Relaxed structures from a DFT study of interstitial Si in Bi3SbTe6 (R-3m)

They can include metastable forms and reference structures, such as a clean host or a free molecule. Learned potentials proposed many of the starting structures, and made any amorphous part.

A periodic cell (Bi36Sb12SiTe72, charge +4), relaxed in r2SCAN+rVV10:
121
Lattice="-4.3691 -12.6126 10.4233 -13.1074 2.5225 10.4233 -13.1074 -2.5225 -10.4233" pbc="T T T"
Te -15.368 -3.842 -6.683
Te -13.1 -2.42 -3.791
Te -15.301 -6.265 -3.722
Te -10.886 -6.258 -3.691
Te -17.43 -2.568 -3.74
Te -8.758 -2.616 -3.691
Bi -15.326 -8.882 -2.08
Sb -17.489 -5.022 -2.108
Bi -19.664 -1.292 -2.1
Bi -6.567 -1.329 -2.076
Sb -8.738 -5.098 -1.966
Bi -13.119 -5.242 -1.806
Bi -15.345 -1.303 -1.817
Bi -10.841 -1.326 -1.812
Te -19.656 -11.334 0.015
Te -15.283 -11.333 0.014
Te -21.83 -7.564 0.024
Te -13.121 -7.604 0.023
Te -8.764 -7.581 0.047
Te -17.463 -7.515 0.019
Te -24.012 -3.786 0.021
Te -19.643 -3.772 0.014
Te -15.311 -3.795 0.048
Te -6.567 -3.794 0.035
Te -26.207 -0.011 0.014
Te -21.792 -0.023 0.011
Te -17.489 -0.015 0.042
Te -8.73 -0.017 0.034
Te -4.411 -0.025 0.021
Te -10.919 -3.798 0.057
Te -13.11 -0.005 0.078
Sb -17.487 -9.841 1.845
Bi -19.82 -13.991 1.93
Bi -15.149 -14.017 1.923
Sb -21.833 -2.558 2.021
Sb -4.372 -2.565 2.045
Bi -21.749 -10.046 2.112
Bi -24.037 -6.283 2.054
Bi -10.896 -6.327 2.144
Bi -6.553 -6.297 2.063
Bi -19.67 -6.224 2.051
Bi -26.207 -2.555 2.057
Bi -17.485 -2.53 2.123
Sb -13.098 -2.504 2.102
Bi -8.714 -2.545 2.126
Bi -13.201 -10.162 2.199
Bi -15.295 -6.258 2.151
Te -17.471 -12.529 3.457
Te -23.956 -1.32 3.744
Te -21.834 -12.621 3.829
Te -24.079 -8.861 3.783
Te -10.891 -8.891 3.821
Te -6.622 -8.865 3.8
Te -19.575 -8.812 3.766
Te -15.405 -8.842 3.799
Te -26.212 -5.053 3.84
Te -21.86 -4.983 3.783
Te -13.108 -4.993 3.829
Te -4.374 -4.999 3.786
Te -19.742 -1.313 3.809
Te -15.244 -1.302 3.819
Te -10.985 -1.301 3.812
Te -6.492 -1.303 3.804
Te -13.136 -12.671 3.872
Te -8.742 -5.064 3.869
Te -17.5 -5.049 3.885
Si -17.473 -12.59 5.945
Te -4.379 -7.584 6.605
Te -17.467 -0.022 6.617
Te -8.734 -0.005 6.6
Te -19.557 -11.373 6.717
Te -15.403 -11.366 6.709
Te -24.079 -11.292 6.715
Te -10.848 -11.307 6.73
Te -6.583 -11.332 6.675
Te -26.21 -7.637 6.669
Te -21.845 -7.6 6.662
Te -13.08 -7.576 6.673
Te -8.721 -7.622 6.691
Te -19.726 -3.754 6.701
Te -15.229 -3.741 6.7
Te -10.964 -3.727 6.688
Te -6.494 -3.746 6.663
Te -13.101 -0.067 6.696
Te -17.476 -7.618 6.759
Sb -26.276 -10.097 8.38
Sb -8.689 -10.1 8.387
Bi -4.38 -10.094 8.392
Bi -24.017 -6.315 8.372
Bi -19.684 -6.289 8.421
Bi -15.271 -6.283 8.407
Bi -10.918 -6.26 8.394
Bi -6.556 -6.319 8.378
Bi -17.489 -2.528 8.417
Sb -13.112 -2.534 8.428
Bi -8.728 -2.506 8.399
Bi -15.312 1.226 8.383
Bi -10.919 1.23 8.379
Bi -22.045 -9.989 8.6
Bi -12.907 -9.983 8.595
Sb -17.474 -9.955 8.652
Te -15.313 -8.834 10.444
Te -10.885 -8.819 10.43
Te -15.294 -1.267 10.447
Te -24.079 -8.815 10.452
Te -19.651 -8.833 10.459
Te -17.484 -5.052 10.462
Te -13.097 -5.049 10.455
Bi -19.636 -11.35 12.549
Bi -17.467 -7.56 12.541
Sb -13.075 -7.523 12.545
Bi -15.272 -3.764 12.493
Bi -24.032 -11.361 12.569
Bi -15.292 -11.344 12.55
Bi -10.899 -11.336 12.57
Sb -21.854 -7.546 12.557
Te -21.855 -10.033 14.245
Te -13.116 -10.023 14.239
Te -15.234 -6.335 14.222
Te -17.478 -10.094 14.296
Te -15.25 -8.805 17.101

A periodic cell (Bi18Sb6SiTe36, charge +4), relaxed in r2SCAN+rVV10:
61
Lattice="-4.3691 -2.5225 -10.4233 8.7383 5.045 -10.4233 0 -15.1351 0" pbc="T T T"
Sb 4.345 -7.564 -18.935
Bi 4.435 -0.008 -18.753
Te 4.38 -9.984 -17.129
Te 2.255 -6.339 -17.149
Te 4.395 -2.55 -17.079
Te 2.393 1.379 -16.689
Te 4.378 2.521 -14.418
Te 2.194 -8.761 -14.292
Te 6.547 -8.756 -14.287
Te 6.619 -1.301 -14.287
Te -0.072 -12.659 -14.248
Te 0.015 -5.089 -14.228
Te 4.358 -5.104 -14.221
Te 2.113 -1.319 -14.248
Bi 2.146 -11.317 -12.678
Sb 4.38 -7.514 -12.664
Bi 4.385 -0.057 -12.682
Sb -0.049 -0.037 -12.635
Bi 6.688 3.85 -12.647
Bi -2.135 -3.82 -12.455
Bi 2.166 -3.814 -12.451
Bi -2.207 -11.361 -12.45
Bi 0.02 -7.585 -12.446
Bi 6.555 -3.776 -12.449
Te 4.366 -10.185 -10.492
Te 0.029 -10.123 -10.464
Te 4.36 -2.495 -10.464
Te 2.251 1.291 -10.507
Te 6.474 1.298 -10.499
Te 8.705 5.02 -10.491
Te -2.162 -13.88 -10.441
Te 2.19 -6.354 -10.444
Te 6.535 -6.364 -10.441
Te -2.239 -6.307 -10.443
Te 0.011 -2.513 -10.444
Te 8.705 -2.505 -10.448
Si 4.357 2.511 -9.842
Sb -0.003 -5.08 -8.514
Bi -0.091 -12.638 -8.368
Bi -2.181 -8.838 -8.438
Bi 2.15 -8.788 -8.384
Bi 4.37 -5.047 -8.44
Bi -2.205 -1.28 -8.407
Bi 2.123 -1.341 -8.37
Bi 6.579 -1.321 -8.39
Bi 6.585 -8.773 -8.328
Sb 4.402 2.535 -7.282
Te -2.265 -11.383 -6.726
Te 0.007 -7.498 -6.725
Te 4.364 -7.542 -6.656
Te 2.121 -3.85 -6.727
Te -2.085 -3.841 -6.71
Te -0.045 -0.035 -6.64
Te 2.06 -11.3 -6.435
Te 4.357 -0.143 -6.437
Te 0.07 -2.575 -3.864
Te -0.017 -10.069 -3.804
Te 2.137 -6.295 -3.799
Te 2.212 1.268 -3.778
Sb 0.058 -5.076 -2.238
Bi -0.002 -12.569 -2.034

A periodic cell (Bi18Sb6SiTe36), relaxed in r2SCAN+rVV10:
61
Lattice="-4.3691 -2.5225 -10.4233 8.7383 5.045 -10.4233 0 -15.1351 0" pbc="T T T"
Sb 4.439 -7.585 -18.887
Bi 4.339 -0.002 -18.773
Te 2.398 -6.392 -17.185
Te 4.403 -10.002 -17.093
Te 2.112 -13.883 -17.048
Te 4.381 -2.526 -16.983
Te 0.672 -5.383 -14.397
Te 0.029 -12.675 -14.186
Te 4.352 -12.579 -14.233
Te 2.145 -1.244 -14.179
Te 6.622 -1.211 -14.165
Te 2.253 -8.818 -14.127
Te 6.486 -8.77 -14.122
Te 4.48 -5.087 -14.149
Bi -2.332 -3.819 -12.611
Bi 2.194 -11.355 -12.469
Bi -2.141 -11.34 -12.481
Bi 6.636 -3.782 -12.484
Bi 4.377 0.032 -12.451
Bi 6.45 -11.316 -12.391
Bi 0.032 -7.613 -12.377
Sb 4.383 -7.557 -12.387
Bi 2.317 -3.721 -12.398
Sb 0.036 0 -12.391
Te -2.084 -13.888 -10.45
Te -0.032 -2.562 -10.489
Te 2.2 -13.854 -10.443
Te -4.321 -10.075 -10.418
Te 0.007 -10.092 -10.375
Te 4.314 -10.029 -10.362
Te -2.181 -6.267 -10.366
Te 2.172 -6.266 -10.357
Te 6.531 -6.276 -10.389
Te 4.448 -2.509 -10.429
Te 6.546 1.27 -10.414
Te 8.67 -10.059 -10.346
Bi 2.142 -1.274 -8.54
Sb 4.381 -12.539 -8.354
Bi -2.187 -8.827 -8.366
Bi 6.569 -8.82 -8.362
Sb -0.079 -5.093 -8.409
Bi -2.178 -1.266 -8.361
Bi 6.645 -1.251 -8.367
Bi 0.013 -12.625 -8.339
Bi 2.192 -8.778 -8.293
Bi 4.388 -5.086 -8.336
Te -2.219 -11.394 -6.652
Te 4.337 0.016 -6.689
Te 2.254 -11.356 -6.627
Te -0.036 -7.466 -6.628
Te -2.168 -3.809 -6.647
Te 2.171 -3.704 -6.62
Te 0.05 -0.023 -6.634
Te 4.348 -7.536 -6.525
Si 2.934 -1.65 -4.829
Te 0.056 -10.096 -3.825
Te 2.18 -13.792 -3.688
Te 2.151 -6.227 -3.737
Te -0.231 -2.591 -3.711
Bi -0.006 -12.551 -1.977
Sb -0.025 -5.045 -1.997

A periodic cell (Bi18Sb6SiTe36), relaxed in r2SCAN+rVV10 with forces of up to 0.15 eV/Å left:
61
Lattice="-4.3691 -2.5225 -10.4233 8.7383 5.045 -10.4233 0 -15.1351 0" pbc="T T T"
Sb 4.421 -7.487 -18.876
Bi 4.369 -0.028 -18.772
Te 4.308 -10.006 -17.169
Te 2.275 -6.247 -17.2
Te 2.151 -13.856 -17.131
Te 4.373 -2.523 -17.011
Si 2.316 -10.736 -15.184
Te 2.345 -8.254 -14.336
Te 6.508 -8.783 -14.192
Te 0.013 -5.065 -14.238
Te 4.431 -5.033 -14.175
Te 6.623 -1.191 -14.202
Te 4.374 2.462 -14.204
Te -0.092 -12.919 -14.092
Te 2.145 -1.256 -14.136
Bi 2.059 -11.531 -12.521
Bi -2.211 -11.388 -12.456
Bi 6.569 -11.336 -12.466
Bi -2.157 -3.831 -12.486
Bi 2.19 -3.813 -12.465
Bi 6.616 -3.747 -12.514
Bi -0.003 -7.552 -12.427
Sb 4.486 -7.506 -12.407
Sb -0.043 -0.148 -12.375
Bi 4.403 -0.055 -12.386
Te 4.324 -10.096 -10.502
Te -4.334 -10.042 -10.453
Te 6.589 -6.264 -10.459
Te -4.337 -2.534 -10.451
Te -2.171 -13.91 -10.434
Te 0.015 -10.115 -10.398
Te -2.163 -6.324 -10.409
Te 2.206 -6.339 -10.403
Te 4.386 -2.549 -10.416
Te 6.586 1.316 -10.449
Te 0.013 -2.632 -10.344
Te 2.181 1.13 -10.329
Bi 6.512 -8.855 -8.565
Bi -0.004 -12.678 -8.372
Bi 2.168 -8.864 -8.384
Bi -2.183 -8.812 -8.376
Bi 4.323 -5.041 -8.367
Bi 2.18 -1.263 -8.351
Bi 6.574 -1.212 -8.419
Sb 4.367 2.501 -8.403
Sb 0.026 -5.079 -8.345
Bi -2.138 -1.299 -8.35
Te -2.231 -11.387 -6.676
Te 2.237 -11.429 -6.678
Te 4.401 0.083 -6.668
Te 0.012 -7.583 -6.636
Te 4.461 -7.579 -6.613
Te 2.129 -3.89 -6.595
Te -2.108 -3.839 -6.64
Te 0.002 -0.038 -6.563
Te 0.019 -10.102 -3.842
Te 2.166 -6.296 -3.757
Te 0.017 -2.568 -3.791
Te 2.249 1.24 -3.75
Bi 0.02 -12.607 -2.041
Sb 0.034 -5.044 -2.037

A periodic cell (Bi18Sb6SiTe36, charge +4), relaxed in HSE06:
61
Lattice="-4.3691 -2.5225 -10.4233 8.7383 5.045 -10.4233 0 -15.1351 0" pbc="T T T"
Te 4.352 -5.061 -20.788
Sb 4.352 -7.333 -19.028
Bi 4.36 -0.113 -18.969
Te 4.37 -10.186 -17.101
Te 2.263 -6.305 -17.119
Te 2.289 1.32 -17.108
Te 4.329 -2.493 -17.047
Si 4.379 2.529 -16.37
Te 0.004 -5.037 -14.254
Te 2.229 -8.808 -14.161
Te 6.54 -8.794 -14.168
Te 4.38 -5.109 -14.199
Te 6.592 -1.232 -14.16
Te -0.026 -12.661 -14.137
Te 2.131 -1.256 -14.137
Te 4.346 2.508 -13.882
Sb 4.448 -7.59 -12.574
Sb -0.052 -0.029 -12.557
Bi -2.219 -11.318 -12.516
Bi 0.014 -7.536 -12.52
Bi -2.103 -3.794 -12.468
Bi 2.195 -3.829 -12.517
Bi 6.588 -3.786 -12.519
Bi 1.993 -11.235 -12.34
Bi 4.373 -0.225 -12.339
Bi 6.71 3.874 -12.34
Te -2.182 -13.842 -10.419
Te -0.059 -10.052 -10.413
Te 4.358 -10.094 -10.431
Te -2.167 -6.327 -10.437
Te 2.161 -6.313 -10.366
Te 6.544 -6.28 -10.435
Te 4.372 -2.593 -10.412
Te -4.339 -2.504 -10.432
Te 0.025 -2.535 -10.419
Te 6.544 1.253 -10.432
Te 2.194 -13.867 -10.348
Sb 0.193 -5.175 -8.606
Sb 4.149 2.397 -8.581
Bi -2.056 -16.319 -8.51
Bi 6.453 -8.78 -8.543
Bi -0.065 -12.59 -8.321
Bi 2.177 -8.888 -8.323
Bi -2.221 -8.766 -8.272
Bi 4.405 -5.107 -8.273
Bi 2.17 -1.327 -8.322
Bi 6.499 -1.238 -8.324
Te -2.288 -11.35 -6.695
Te 2.22 -11.432 -6.687
Te 0.039 -7.498 -6.696
Te 2.133 -3.873 -6.697
Te -2.27 -3.734 -6.68
Te 4.318 0.072 -6.689
Te 0.004 -15.131 -6.639
Te 4.374 -7.612 -6.624
Te 2.235 -13.841 -3.759
Te 0.01 -10.091 -3.831
Te 2.135 -6.267 -3.774
Te 0.022 -2.552 -3.743
Sb 0.02 -4.966 -2.152
Bi 0.032 -12.535 -2.043

A periodic cell (Bi18Sb6SiTe36, charge +3, net moment 1 μB), relaxed in HSE06:
61
Lattice="-4.3691 -2.5225 -10.4233 8.7383 5.045 -10.4233 0 -15.1351 0" pbc="T T T"
Te 4.348 -5.064 -20.808
Sb 4.352 -7.38 -18.989
Bi 4.365 -0.097 -18.958
Te 4.382 -10.143 -17.145
Te 2.262 -6.321 -17.115
Te 2.265 1.309 -17.129
Te 4.327 -2.503 -17.048
Si 4.387 2.533 -16.35
Te 0.009 -5.032 -14.262
Te 2.245 -8.812 -14.169
Te 6.521 -8.798 -14.161
Te 4.38 -5.12 -14.211
Te 6.598 -1.218 -14.17
Te -0.02 -12.674 -14.141
Te 2.12 -1.248 -14.14
Te 4.346 2.509 -13.844
Sb 4.428 -7.572 -12.551
Sb -0.034 -15.153 -12.517
Bi -2.213 -11.324 -12.505
Bi 0.014 -7.535 -12.524
Bi -2.106 -3.793 -12.472
Bi 2.194 -3.823 -12.505
Bi 6.589 -3.787 -12.524
Bi 1.995 -11.238 -12.335
Bi 4.372 -0.22 -12.334
Bi 6.71 3.874 -12.331
Te -2.189 -13.831 -10.444
Te -0.062 -10.051 -10.415
Te 4.355 -10.099 -10.425
Te -2.164 -6.321 -10.448
Te 2.157 -6.315 -10.385
Te 6.55 -6.28 -10.447
Te 4.371 -2.596 -10.414
Te -4.334 -2.502 -10.431
Te 0.035 -2.547 -10.445
Te 6.539 1.255 -10.425
Te 2.201 1.272 -10.349
Sb 0.153 -5.154 -8.567
Bi 6.467 -8.783 -8.535
Bi -2.065 -1.191 -8.495
Sb 4.183 2.415 -8.549
Bi -0.06 -12.596 -8.333
Bi 2.169 -8.883 -8.336
Bi -2.229 -8.773 -8.292
Bi 4.395 -5.11 -8.291
Bi 2.168 -1.32 -8.333
Bi 6.498 -1.246 -8.336
Te -2.293 -11.357 -6.694
Te 2.224 -11.428 -6.685
Te 0.024 -7.492 -6.693
Te 2.123 -3.873 -6.694
Te -2.223 -3.745 -6.723
Te 4.321 0.073 -6.685
Te 4.365 -7.612 -6.624
Te 0.002 0.002 -6.627
Te 0.015 -10.088 -3.839
Te 2.123 -6.259 -3.788
Te 2.26 1.305 -3.75
Te 0.011 -2.565 -3.738
Sb 0.024 -4.99 -2.128
Bi 0.031 -12.539 -2.049

A periodic cell (Bi18Sb6SiTe36, charge +2), relaxed in HSE06:
61
Lattice="-4.3691 -2.5225 -10.4233 8.7383 5.045 -10.4233 0 -15.1351 0" pbc="T T T"
Bi 4.437 -0.075 -18.846
Sb 4.317 -7.57 -18.736
Te 2.092 1.207 -17.249
Te 4.333 -10.023 -17.077
Te 2.219 -6.318 -17.067
Te 4.374 -2.556 -17.074
Te 2.262 -8.794 -14.2
Te 6.514 -8.766 -14.194
Te 0.027 -5.065 -14.198
Te 4.365 -5.08 -14.211
Te 6.622 -1.213 -14.201
Te 4.396 2.539 -14.232
Te -0.079 -12.784 -14.022
Te 1.998 -1.241 -14.022
Bi 2.249 -11.331 -12.471
Bi 0.046 -7.591 -12.505
Sb 4.398 -7.52 -12.535
Bi 6.557 -3.734 -12.505
Bi 4.42 0.046 -12.472
Bi 6.583 3.796 -12.505
Bi -2.243 -11.31 -12.409
Bi -2.155 -3.875 -12.429
Bi 2.193 -3.854 -12.411
Sb -0.046 -0.026 -12.142
Te 4.374 -10.048 -10.518
Te 6.592 1.242 -10.516
Te 0.014 -10.114 -10.425
Te -2.172 -6.326 -10.424
Te 2.185 -6.305 -10.425
Te 6.542 -6.285 -10.423
Te 4.356 -2.498 -10.424
Te 2.186 1.262 -10.424
Te -2.221 -13.855 -10.332
Te -0.003 -2.563 -10.332
Sb 4.415 2.547 -8.71
Bi -0.051 -12.66 -8.378
Bi 2.177 -8.756 -8.44
Bi 6.525 -8.733 -8.421
Bi 2.121 -1.281 -8.377
Bi 6.611 -1.3 -8.438
Bi -2.187 -8.879 -8.344
Sb -0.027 -5.091 -8.312
Bi 4.325 -5.021 -8.344
Bi -2.212 -1.276 -8.344
Te 2.374 -11.37 -6.828
Te 4.448 0.174 -6.826
Te 4.343 -7.547 -6.651
Te -2.144 -3.848 -6.654
Te -2.252 -11.399 -6.649
Te 0.004 -7.531 -6.64
Te 2.109 -3.817 -6.648
Te -0.026 -0.015 -6.617
Si 4.374 -12.603 -5.218
Te -0.002 -10.057 -3.776
Te 2.15 -6.292 -3.781
Te 0.039 -2.589 -3.772
Te 2.278 -13.818 -3.599
Sb 0.052 -5.042 -2.112
Bi -0.065 -12.541 -2.005
Te 0 -7.567 -0.001
Te 0 0 -0.001

A periodic cell (Bi18Sb6SiTe36, charge +1, net moment 1 μB), relaxed in HSE06:
61
Lattice="-4.3691 -2.5225 -10.4233 8.7383 5.045 -10.4233 0 -15.1351 0" pbc="T T T"
Sb 4.319 -7.464 -18.87
Bi 4.411 -0.063 -18.78
Te 4.378 -9.864 -17.229
Te 2.241 -6.31 -17.115
Te 4.376 -2.532 -17.056
Te 2.325 1.34 -16.787
Te 5.387 3.108 -14.953
Si 3.31 1.909 -14.444
Te -0.176 -12.659 -14.169
Te 2.256 -8.839 -14.158
Te 0.031 -5.082 -14.189
Te 2.059 -1.395 -14.169
Te 6.583 -1.198 -14.159
Te 6.591 -8.753 -14.071
Te 4.381 -5.139 -14.147
Bi 2.073 -11.432 -12.629
Bi 4.246 -0.06 -12.63
Bi 0.025 -7.602 -12.46
Bi 6.539 -3.748 -12.46
Sb -0.073 -0.044 -12.464
Bi -2.256 -11.284 -12.433
Sb 4.391 -7.608 -12.411
Bi 2.21 -3.885 -12.434
Bi -2.103 -3.813 -12.408
Bi 6.704 3.868 -12.27
Te -2.126 -13.852 -10.405
Te -0.009 -10.1 -10.399
Te 4.366 -10.121 -10.436
Te 2.249 -6.398 -10.435
Te -2.194 -6.308 -10.398
Te 6.55 -6.317 -10.398
Te -4.298 -2.484 -10.382
Te 0.05 -2.487 -10.405
Te 4.358 -2.529 -10.399
Te 8.694 -2.424 -10.436
Te 6.527 1.271 -10.436
Te 2.249 1.296 -10.276
Sb 4.19 2.417 -8.451
Bi -2.179 -8.857 -8.387
Bi 2.207 -8.867 -8.36
Bi 6.523 -8.764 -8.357
Sb 0.067 -5.144 -8.447
Bi 4.349 -5.029 -8.388
Bi -2.118 -1.225 -8.418
Bi 6.534 -1.225 -8.361
Bi -0.055 -12.617 -8.333
Bi 2.155 -1.311 -8.333
Te -1.982 -3.893 -6.807
Te -2.285 -11.368 -6.669
Te 2.225 -11.412 -6.66
Te 0.026 -7.521 -6.691
Te 2.123 -3.865 -6.668
Te 4.34 0.062 -6.661
Te 4.367 -7.561 -6.633
Te -0.005 -0.006 -6.604
Te -0.014 -10.049 -3.765
Te 2.111 -6.254 -3.723
Te 2.258 1.301 -3.688
Te 0.086 -2.531 -3.648
Bi 0.018 -12.531 -1.985
Sb -0.023 -5.009 -1.989

A periodic cell (Bi18Sb6SiTe36), relaxed in HSE06 with forces of up to 0.11 eV/Å left:
61
Lattice="-4.3691 -2.5225 -10.4233 8.7383 5.045 -10.4233 0 -15.1351 0" pbc="T T T"
Sb 4.378 -7.54 -18.855
Bi 4.389 0.009 -18.868
Te 2.233 -13.651 -17.227
Te 4.366 -9.971 -17.163
Te 2.275 -6.322 -17.185
Te 4.336 -2.504 -17.089
Te 4.384 -12.562 -14.264
Te 4.38 -5.001 -14.31
Te -0.011 -12.72 -14.153
Te 2.227 -8.809 -14.175
Te 6.497 -8.748 -14.228
Te 2.039 -1.242 -14.2
Te 6.617 -1.143 -14.231
Te -0.003 -5.156 -14.118
Bi 6.545 -3.743 -12.604
Bi -2.193 -11.34 -12.521
Bi 2.21 -11.349 -12.502
Bi 6.56 -11.317 -12.519
Sb 4.39 -7.573 -12.502
Bi -2.206 -3.85 -12.469
Bi 2.245 -3.814 -12.516
Bi 4.408 0.055 -12.515
Sb 0.025 -15.115 -12.365
Bi 0.007 -7.6 -12.438
Te 4.394 -9.907 -10.593
Te 2.186 -6.271 -10.453
Te 6.554 -6.188 -10.536
Te 4.368 -2.478 -10.496
Te 6.546 1.291 -10.499
Te -2.18 -13.865 -10.437
Te -0.021 -10.155 -10.422
Te -2.217 -6.337 -10.448
Te -0.029 -2.563 -10.44
Te 2.232 1.268 -10.409
Bi 2.16 -8.739 -8.483
Bi 6.581 -8.658 -8.51
Bi 2.081 -1.318 -8.475
Bi 6.58 -1.278 -8.455
Bi -2.18 -16.379 -8.435
Bi -0.004 -12.65 -8.432
Sb 4.51 -12.401 -8.397
Bi -2.233 -8.843 -8.406
Sb -0.04 -5.077 -8.398
Bi 4.353 -5.025 -8.441
Te 2.282 -11.303 -6.767
Te 2.074 -3.867 -6.753
Te -2.245 -11.388 -6.705
Te -0.011 -7.533 -6.705
Te 4.365 -7.523 -6.724
Te -2.135 -3.807 -6.721
Te -0.005 -0.031 -6.664
Te 4.305 -0.658 -6.496
Si 4.317 1.87 -5.852
Te 0.005 -10.056 -3.875
Te 2.131 -6.27 -3.765
Te 0.001 -2.581 -3.791
Te 2.272 1.265 -3.706
Bi -0.018 -12.55 -2.104
Sb 0.002 -5.025 -2.058
Te -0.007 -7.541 -0.065
Te 0.001 -15.101 -0.047

A periodic cell (Bi18Sb6SiTe36, charge +1, net moment 1 μB), relaxed in HSE06:
61
Lattice="-4.3691 -2.5225 -10.4233 8.7383 5.045 -10.4233 0 -15.1351 0" pbc="T T T"
Bi 4.447 -0.039 -18.822
Sb 4.323 -7.535 -18.742
Te 2.077 1.2 -17.222
Te 4.334 -10.016 -17.081
Te 2.219 -6.304 -17.076
Te 4.379 -2.547 -17.085
Te 4.395 2.538 -14.252
Te 2.258 -8.787 -14.182
Te 6.509 -8.761 -14.191
Te 0.018 -5.064 -14.187
Te 4.352 -5.072 -14.196
Te 6.626 -1.22 -14.183
Te -0.068 -12.773 -14.024
Te 2.011 -1.239 -14.025
Bi 2.267 -11.328 -12.465
Bi 0.01 -7.58 -12.477
Sb 4.367 -7.511 -12.529
Bi -2.189 -3.869 -12.451
Bi 6.548 -3.77 -12.477
Bi 4.429 0.059 -12.466
Bi 6.592 3.805 -12.519
Bi -2.239 -11.329 -12.406
Bi 2.177 -3.841 -12.407
Sb -0.048 -0.027 -12.154
Te 4.387 -10.051 -10.521
Te 6.596 1.257 -10.52
Te 0.02 -10.124 -10.425
Te -2.17 -6.329 -10.424
Te 2.186 -6.306 -10.425
Te 6.541 -6.282 -10.424
Te 4.35 -2.488 -10.424
Te 2.185 1.262 -10.425
Te -2.226 -13.869 -10.329
Te -0.016 -2.561 -10.329
Sb 4.418 2.549 -8.697
Bi -0.06 -12.672 -8.384
Bi -2.177 -8.842 -8.372
Bi 2.194 -8.77 -8.443
Bi 6.559 -8.741 -8.398
Bi 4.361 -5.032 -8.372
Bi 2.104 -1.283 -8.384
Bi 6.608 -1.281 -8.442
Sb 0.005 -5.101 -8.319
Bi -2.221 -1.283 -8.33
Te 2.36 -11.372 -6.825
Te 4.438 0.162 -6.824
Te -2.256 -11.392 -6.666
Te 0.018 -7.539 -6.653
Te 4.353 -7.547 -6.662
Te -2.138 -3.851 -6.658
Te 2.114 -3.824 -6.667
Te -0.025 -0.014 -6.598
Si 4.371 -12.607 -5.215
Te -0.007 -10.065 -3.764
Te 2.151 -6.307 -3.772
Te 0.036 -2.595 -3.768
Te 2.292 1.324 -3.627
Sb 0.047 -5.076 -2.107
Bi -0.076 -12.574 -2.029
Te 0.001 -7.567 -0.001
Te 0.001 0 -0.002

A periodic cell (Bi18Sb6SiTe36, charge +4), relaxed in DD-RSH-CAM:
61
Lattice="-4.3691 -2.5225 -10.4233 8.7383 5.045 -10.4233 0 -15.1351 0" pbc="T T T"
Te 4.352 -5.048 -20.791
Sb 4.353 -7.341 -19.026
Bi 4.359 -0.115 -18.964
Te 4.369 -10.176 -17.092
Te 2.263 -6.311 -17.092
Te 2.282 1.315 -17.096
Te 4.33 -2.49 -17.015
Si 4.38 2.529 -16.358
Te 0.001 -5.037 -14.29
Te -0.026 -12.658 -14.159
Te 2.227 -8.814 -14.186
Te 6.545 -8.798 -14.195
Te 4.381 -5.105 -14.225
Te 2.134 -1.257 -14.159
Te 6.586 -1.23 -14.186
Te 4.345 2.507 -13.865
Sb 4.448 -7.591 -12.58
Sb -0.055 -0.031 -12.563
Bi -2.226 -11.319 -12.523
Bi 0.018 -7.533 -12.528
Bi -2.103 -3.793 -12.479
Bi 2.191 -3.834 -12.524
Bi 6.593 -3.784 -12.527
Bi 1.992 -11.237 -12.338
Bi 4.37 -0.225 -12.337
Bi 6.713 3.876 -12.343
Te 2.183 -13.873 -10.35
Te -2.179 -13.839 -10.421
Te 4.355 -10.092 -10.432
Te -0.066 -10.047 -10.409
Te -2.167 -6.331 -10.439
Te 2.172 -6.319 -10.369
Te 6.541 -6.277 -10.437
Te 4.372 -2.601 -10.408
Te -4.333 -2.501 -10.429
Te 0.029 -2.533 -10.421
Te 6.544 1.25 -10.433
Sb 0.187 -5.17 -8.605
Sb 4.157 2.401 -8.582
Bi -2.053 -16.317 -8.504
Bi 6.45 -8.779 -8.538
Bi -0.06 -12.593 -8.314
Bi 2.179 -8.883 -8.315
Bi -2.226 -8.769 -8.265
Bi 4.401 -5.11 -8.266
Bi 2.17 -1.321 -8.315
Bi 6.504 -1.239 -8.316
Te -2.286 -11.356 -6.668
Te 2.226 -11.431 -6.661
Te 0.035 -7.495 -6.669
Te 2.129 -3.869 -6.671
Te -2.262 -3.741 -6.671
Te 4.323 0.077 -6.662
Te 0.003 -15.131 -6.606
Te 4.377 -7.612 -6.591
Te 0.01 -10.094 -3.867
Te 2.227 -13.846 -3.79
Te 2.14 -6.267 -3.8
Te 0.021 -2.545 -3.77
Sb 0.018 -4.965 -2.158
Bi 0.032 -12.536 -2.054
